Simulation summary

* PtCuAl (space group F-43m), (110) surface, 10.2 Å film: r²SCAN DOS near EF (about ±0.2 eV) 0.332 states/eV per atom
* Pb3RuO6 (space group Cmc21, no. 36), Vac_O^{0} (site 1 of 4), supercell of 40 atoms: rVV10 (remark: doubtful) theoretical electronic gap between occupied and empty levels 0.364 eV
* PtCaP (space group P-3m1, no. 164), Vac_P^{0}, 54 atoms per supercell, pure elements as reference: HSE06 (remark: doubtful: it includes the strain energy of another functional's geometry) energy of formation 2.90 eV
* Ti5Se4 (space group I4/m, no. 87), Hf_Ti (7-fold site), substitution level 1/15: r²SCAN DOS near EF (about ±0.4 eV) 0.733 states/eV per atom
* TiPdSi (space group Pnma): r²SCAN+D3(BJ) formation energy -0.91 eV atom⁻¹
* AgPd14Cr (space group P4/mmm, no. 123), In_Pd (site 1 of 5), substitution level 1/28: WC (remark: doubtful) net spin magnetization integrated over the cell 5.329 μB
* CrZr2LaN4 (space group P21/m, no. 11), P_N (next to 1 Cr), substitution level 1/16: r²SCAN+rVV10 DOS near EF (about ±0.4 eV) 0.415 states/eV per atom, near-EF spin polarization -1.86 %, net spin magnetization integrated over the cell 7.966 μB, largest on-site spin moment 1.900 μB
* Pd9TaMg2 (space group P4/mmm, no. 123), In_Mg, substitution level 1/8: PBEsol DOS near EF (about ±0.4 eV) 0.683 states/eV per atom
* MgLiKO2 (space group C2/m, no. 12), Vac_Mg^{0}, supercell of 30 atoms: r²SCAN mean radial displacement of the defect's first coordination shell (positive outward) 0.209 Å, maximum change in position of a host atom 0.260 Å
* AlMg4Ca5(1 0 1) surface (space group P4/mmm, no. 123), film 7.6 angstroms in thickness: HSE06 (remark: doubtful: it includes the strain energy of another functional's geometry) γ_surf 0.71 J/m²
* zinc-blende boron phosphide (space group F-43m, no. 216), Mn_B, substitution level 1/27: r²SCAN unit cell dimension a 4.560 Å, average distance from the dopant site to its 4 nearest neighbors 2.110 Å, relative variation of the volume per atom 1.535 %
* Sb6Se4Te5 (space group P-1), neutral H interstitial, 30-atom cell: rVV10 theoretical electronic gap between occupied and empty levels 0.000 eV
* CaAg2GeS4 (space group I222), (100) surface, 10.2 Å film: HSE06 IP 6.18 eV
* Al4Ni2CoIr (space group I4mm, no. 107), Al_Ir^{0}, supercell of 32 atoms: PBEsol DOS near EF (about ±0.4 eV) 0.484 states/eV per atom
* TaTi3(1 0 0) surface (space group Imm2, no. 44), film 8.4 angstroms in thickness: r²SCAN γ_surf 2.17 J/m²
* In4Mg4Ba5(1 0 1) surface (space group C2/m, no. 12), film 14.1 angstroms in thickness: r²SCAN DOS near EF (about ±0.2 eV) 0.830 states/eV per atom
* RuOsP4 (space group P2/m, no. 10): PBEsol+DMFT maximum PM-phase persistent d-shell moment 0.039 μB, largest instantaneous d-electron local moment 1.369 μB
* Al5Ni2CoRu2 (space group P4/mmm, no. 123), Fe_Ru, substitution level 1/8: r²SCAN unit cell dimension a 2.951 Å, cell parameter along the c axis 14.18 Å, average distance from the dopant site to its 14 nearest neighbors 2.738 Å, relative variation of the volume per atom -0.069 %
* Pd2Li (space group Fd-3m, no. 227): PBEsol+DMFT maximum PM-phase persistent d-shell moment 0.042 μB, largest instantaneous d-electron local moment 0.651 μB
* In3Bi2SbTe9 (space group Cm, no. 8), ultrathin sheet, 2 monolayers: rVV10 CBM depth below vacuum 5.23 eV
* NaCl-type tin telluride, Mn_Sn, substitution level 1/16: LC-ωPBE net spin magnetization integrated over the cell 5 μB, largest on-site spin moment 4.706 μB
* NiIr6Ru (space group P4/mmm, no. 123), Vac_Ir^{0} (next to 8 Ir and 4 Ni), supercell of 32 atoms: r²SCAN mean radial displacement of the defect's first coordination shell (positive outward) -0.016 Å, maximum change in position of a host atom 0.025 Å
* Ni2PdPtGe4 (space group Pm, no. 6): LAK theoretical VBM–CBM gap 0.00 eV
* AuNiLa2Mg4 (space group Amm2, no. 38): r²SCAN unit cell dimension a 8.177 Å, length of lattice vector b 4.481 Å, cell parameter along the c axis 10.31 Å